Crystal; Space group; Case; Theory; Remark; Result
amorphous InGaZnO4 of low density (5.24 g/cm³); -; "O atom (bonded to 1 In and 3 Zn; 2.56 Å from the defect) at interstitial H (charge -1; as a hydroxyl; nearest metals In at 2.4 Å, In at 2.5 Å, Zn at 2.6 Å, Zn at 2.8 Å and Ga at 3.1 Å)"; LAK on r2SCAN geometries; "such values missed their lab check; a learned potential made the glass; metals trap two of the electrons, and in HSE06 such forms are almost never as stable as charge +1; includes a lasting rearrangement of the glass; the sign means little, as η is near 1"; ¹⁷O QCC (C_Q) -1.28 MHz
CH₃O/IrSi(011), Si-terminated (axes b < a < c); -; slab area 1.57 × 10⁻¹⁴ cm² per cell; rev-vdW-DF2; "the surface itself rearranges; at best metastable in rev-vdW-DF2; may be far too high, as forms that rebuild the surface were set aside"; "work function for an areal density of 10.8 adsorbates per nm² 3.20 eV; average Bader charge per adsorbate at a coverage of 10.8 nm⁻² -0.78 e"
hydroxylated m-ZrO₂(1̄11) surface (4.5 bridging OH/nm²); -; "H2O adsorbed on a full inhibitor layer of aniline (bound by aniline + OH* → C6H6N* + H2O; 2.3 per nm²), 1.33 nm² of surface per supercell"; HSE06-D3(BJ)//r2SCAN+rVV10; r2SCAN+rVV10 missed its lab check on layers' densities and losses; E_ads of the molecule (negative = bound) -0.89 eV
the reaction SiBr4* → SiBr3* + Br* on Mo(111); -; -; harmonic transition-state theory on RPBE//rev-vdW-DF2; "it probably has a faster way to split; no saddle, as the path falls straight to the products; a reactant or product has no intact minimum; further bonds break past the saddle"; log10 of the reverse rate constant in s⁻¹ at 300 °C, per site at unit coverages 2.9
rutile SnO₂; P4₂/mnm, #136; Al_Sn center, most favourable atomic arrangement for each defect charge; HSE06; not checked against measurements; "lowest eigenvalue of the elastic dipole tensor in charge state -1, with the Fermi level at the VBM (positive for lattice expansion) -13.8 eV; P_2 (principal elastic dipole components ordered P_1 ≤ P_2 ≤ P_3, positive = expansive), q = -1, E_F = E_VBM -9.6 eV; maximum eigenvalue of the elastic dipole tensor P_ij for q = -1 and E_F = E_VBM (positive = expansive) -7.6 eV"
amorphous Si2N2O with 1.7 NH2, 3.4 OH and 3.4 NH per nm²; -; reaction NH2* + aniline → NHPh* + NH3 (surface group's replacement), 1.18 nm² cell; r2SCAN+rVV10; one patch of a glass that a learned potential made; "ΔZPE‡ relative to the adsorbed pre-reaction complex -0.07 eV; zero-point energy correction to the transition-state energy relative to the separated reactants -0.06 eV; zero-point correction to the adsorption energy of the unreacted molecule 0.01 eV"
La-doped polar orthorhombic Hf₀.₅Zr₀.₅O₂ (Pca2₁) with La on 12.5% of cation sites and charge-compensating vacancies on 3.12% of O sites; -; zero stress, one Hf₁₄Zr₁₄La₄O₆₂ special quasirandom structure (SQS); r2SCAN; not checked against measurements; one third of the trace of the optical dielectric tensor 4.78
amorphous oxide with a metal composition of In:Ga:Zn = 1:1:2; -; "Zn atom (with a share of the trapped electrons; neighbours O at 1.94, 1.96 and 2.16 Å; nearest metal Zn at 2.53 Å; 2.77 Å from the defect) at interstitial H (charge -1; as a hydroxyl; nearest metals Ga at 2.5 Å, Zn at 2.8 Å, In at 2.9 Å, Ga at 3.0 Å and Zn at 3.3 Å)"; LAK ΔSCF on r2SCAN geometries; "not checked against measurements; a learned potential made the glass; metals trap two of the electrons, and in HSE06 such forms are almost never as stable as charge +1; includes a lasting rearrangement of the glass; without the cell's charged background, about 0.2 eV higher per unit of positive charge"; Zn 2p core-level binding energy shift relative to the Zn average in the defect-free film 0.15 eV
Ni; Fm-3m; He trapped at a vacancy, ferromagnetic, vacancies in equilibrium, under 1 bar of He, if no compound forms; RPBE; not checked against measurements; "common logarithm of the equilibrium He-to-host atom ratio in solid solution at 100 °C -50.9; common logarithm of the equilibrium He-to-host atom ratio in solid solution at 400 °C -30.9; common logarithm of the equilibrium He-to-host atom ratio in solid solution at 800 °C -21.6"
gas-phase reaction CH3CH2OH + cyclo[NHSiH2NHSiH2] → CH3CH2OSiH2NHSiH2NH2; -; "second reactant: a molecular model of a silazane ring of two Si; surface modeled: silicon nitride"; ωB97X-D3(BJ); -; Hirshfeld atomic charge of the silicon at the reaction centre in the product 0.42 e
C; Fd3̄m, #227; Cr_C center, neutral defect with 2 unpaired electrons, concentration 1 × 10²⁰ cm⁻³; PBEsol (partly with r2SCAN force constants) + T-matrix and Boltzmann transport; "the same calculation in r2SCAN missed its lab check; leaves out scattering by the defect's spin or reorientation; from a small supercell, whose images affect the defect strongly"; "average phonon-defect scattering rate at 4 THz due to force-constant changes only 0.54 ns⁻¹; average phonon-defect scattering rate at 6 THz due to force-constant changes only 3.2 ns⁻¹; average phonon-defect scattering rate at 8 THz due to force-constant changes only 15 ns⁻¹; average phonon-defect scattering rate at 12 THz due to force-constant changes only 310 ns⁻¹; average phonon-defect scattering rate at 16 THz due to force-constant changes only 170 ns⁻¹; average phonon-defect scattering rate at 24 THz due to force-constant changes only 100 ns⁻¹"
beta-Ga₂O₃; C2/m, #12; N_O–Cl_O pair, charge 0, on the O site with 3 Ga at 1.84 to 1.94 Å and the O site with 4 Ga at 1.87 to 2.07 Å, atom: Ga with 4 O at 1.94 to 2.06 Å, 1 N at 1.96 Å and 1 Cl at 2.44 Å, 2.0 Å from the defect; r2SCAN ΔSCF; such values missed their lab check, which had only other elements; "Ga 2p XPS chemical shift vs. the equivalent site in the defect-free crystal -0.13 eV; Ga 2p BE shift referenced to the mean over Ga sites in the pristine host -0.18 eV; initial-state contribution to the Ga 2p core-level shift relative to the same site in the perfect crystal 0.06 eV; final-state relaxation contribution to the Ga 2p BE shift from the perfect-lattice value at the same site -0.19 eV"
ordered Sc₀.₁₂₅Al₀.₈₇₅N; Cm, #8; Mo_Sc center, chemically ordered alloy; HSE06; "less sure for a partly filled d or f shell; the host's gap may be too narrow"; "charge-state transition level (-1/0) referenced to the VBM 4.45 eV; charge-state transition level (-1/0) under the CBM 0.93 eV"
fluorinated wurtzite ZnO(10-10), with 11.9 F per nm²; -; "surface Zn atom (bonded to 2 O and 2 F, and to Cl of the adsorbate; 2.7 Å below the adsorbate-free surface's top heavy atom) beside reacted MoO2Cl2 (split into ClMoO2 (on F, O and Zn) and Cl (on Zn)), surface coverage 0.75 nm⁻²"; HSE06 ΔSCF on r2SCAN+rVV10 geometries; "its lab check passed, but had no case like this; the surface is metastable, as it has a lower form; other products may be lower"; Zn 2p3/2 binding energy shift relative to the substrate peak 0.78 eV
Si(110), with one H on each top Si atom versus amorphous SiO2 with 4.1 OH per nm²; -; initial uptake of Si2H6 with no inhibitor, gas-phase precursor at a pressure of 10 Pa; transition-state theory on HSE06-D3(BJ)//r2SCAN+rVV10 (no better than guessing on published processes); "r2SCAN+rVV10 missed its lab check on sticking probabilities; first steps on ideal surfaces, not a film's selectivity; one patch of a glass that a learned potential made; the slab has a lower form; this approach missed its lab check on selectivity"; "log10 of the uptake rate on H-terminated Si(110) over that on SiO2 (400 °C) -6.8; log10 of the uptake rate on H-terminated Si(110) over that on SiO2 (500 °C) -5.8; log10 of the uptake rate on H-terminated Si(110) over that on SiO2 (600 °C) -5.0"
gaseous SiMe3(OPh); -; name: trimethyl(phenoxy)silane; binary-encounter-Bethe (BEB) theory on Hartree-Fock orbitals with an ωB97M-V threshold; not checked against measurements; "electron-impact TICS at 70 eV 24.9 Å²; electron-impact TICS at 100 eV 24.3 Å²; electron-impact TICS at 200 eV 19.4 Å²; electron-impact TICS at 500 eV 11.4 Å²; electron-impact TICS at 1000 eV 6.90 Å²"
Hf monomer on Co(0001); -; -; RPBE; the same calculation in r2SCAN+rVV10 missed its lab check on metal adatoms; adatom adsorption energy E_ads (gas-phase atom as zero, negative if bound) -5.609 eV
bare buckled-dimer Si(100), p(2×2) cell, following bromine adsorption to 10.2 × 10¹⁴ cm⁻²; -; reaction Br(g) → Br(surface), periodic surface cell, 1.18 nm² in area; r2SCAN+rVV10; "this method missed its lab check on metals; a rebuilt layer, which a real surface needn't reach"; coverage-averaged reaction energy, 0 → this coverage -3.09 eV
a-SiBCN containing 8 at.% H (Si₂₈B₂₄N₅₄C₈H₁₀ cell); -; one Ar atom, at one cell's bottleneck, in a ring of 5 Si, 4 B, 1 C and 8 N atoms, centred 1.71 Å from the nearest atom of the undisturbed glass, closest contact Ar to H 1.91 Å, at the transition state; r2SCAN+rVV10; the glass is a bond-switching model; "highest harmonic vibrational wavenumber of the guest in the rigid glass 240 cm⁻¹; harmonic vibrational frequency of the guest's 2nd highest mode with the glass atoms frozen 110 cm⁻¹"
Si_C near the 4H-SiC(112̄0)/SiO₂ interface; -; 0.3 Å into the 4H-SiC from interface 2, at a site bonded to 1 O + 3 Si; HSE06; one site in one model; "total spin magnetic moment (q = 0) 0.00 μB; shortest bond length of the Si atom, to O, charge state 0 1.662 Å; IAO charge of the Si atom, charge state 0 0.40 e"
pristine rutile TiO₂(110) after substitution of 2 Cl for each of 3.5 O/nm²; -; reaction O(surface) + Cl2(g) → 2 Cl(surface) + 1/2 O2(g), periodic surface cell, 1.15 nm² in area; r2SCAN+rVV10; "not checked against measurements; sensitive to the slab's thickness"; coverage-averaged reaction energy, 0 → this coverage -0.41 eV
amorphous SiOCN with 11% H (modelled as Si40O40N18C10H14); -; reaction Si-N + HCl → Si-Cl + H-N of one molecule with one Si-N bond, at one 1.69 Å bond picked for a low transition state, with the attacked Si bonded to 2 O and 2 N, and the leaving N to 1 H and 2 Si at angles of 117° and 135° to the bond, with the molecule beside it, before it reacts; r2SCAN+rVV10; the glass is a bond-switching model; "Si–N distance for the scissile bond (attacked to departing atom) 1.69 Å; distance from the molecule-derived Cl to the attacked Si site 3.98 Å; distance of the transferred hydrogen atom from the molecule's chlorine atom 1.30 Å; leaving N–transferred H separation 4.13 Å"
gas-phase reaction LaCp3(PMe3) → LaCp3 + PMe3; -; -; ωB97M(2)//PBE0-D3(BJ); not checked against measurements; bond strength as the dissociation enthalpy at T = 298 K 90.1 kJ mol⁻¹
gas-phase reaction of WCl₅ with (CH₃)₃CNH₂ to form W((CH₃)₃CNH)Cl₄ by proton transfer and HCl elimination; -; -; ωB97M-V//ωB97X-D3(BJ); "this method missed its lab check on transition metals' reaction enthalpies; strong spin-orbit coupling is left out"; "H(products) − H(reactants) at 298 K -33.4 kJ mol⁻¹; Gibbs free energy of reaction at 100 °C and 1 bar -22.5 kJ mol⁻¹; Gibbs free energy of reaction at 200 °C and 1 bar -19.4 kJ mol⁻¹; Gibbs free energy of reaction at 300 °C and 1 bar -16.3 kJ mol⁻¹; Gibbs free energy of reaction at 400 °C and 1 bar -13.4 kJ mol⁻¹"